| formula | symmetry | theory | energy of formation [eV/atom] |
|---|---|---|---|
| CsAuBr2Cl | Cm | MACE-MPA-0 (machine-learned potential) | -1.09 |